Computed values

Crystal	Case	Theory	Remark	Conduction band minimum below the vacuum level [eV]
ordered MoTe₁.₅S₀.₅	2D form, +4.8% equibiaxial in-plane strain	optB88-vdW	doubtful	4.4
Sn₃Se₅S	2D form, +1% equibiaxial in-plane strain	PBEsol	doubtful	5.3
WMoS4	sheet, +2% uniaxial strain in its plane, at right angles to a shortest lattice vector, other dimensions held	HSE06@PBE	-	3.9
BiSbTe3	sheet	PBEsol+D3(BJ)	-	4.2
GaSe	sheet	PBEsol	-	3.8
Hf₃SnS₈	2D form	HSE06	-	6.1
MoSeTe	2D form	optB88-vdW	doubtful	3.4
CdPbO₂	2D form, +2% equibiaxial in-plane strain	rev-vdW-DF2	doubtful	2.7
ordered AlSe₀.₅S₀.₅	2D form	WC	doubtful	4.1
BiAsS₃	2D form, fixed BiSbS₃ cell	PBE	-	5.3
PbCl₂	2D form, fixed PbBr₂ cell	optB88-vdW	-	4.6
MoSe₂	2D form, uniaxial strain ε_yy = -1.2%, y in-plane and ⊥ shortest lattice vector	PBEsol	-	3.8
Mn₂PAsS₆	2D form	LDA	doubtful	5.0
SnZnTe2	sheet	PBEsol	doubtful	4.1
HfSeO	sheet, +1% biaxial strain in its plane	r2SCAN	doubtful	2.2
SnSSe	2D form, fixed PtSSe cell	PBE	-	5.0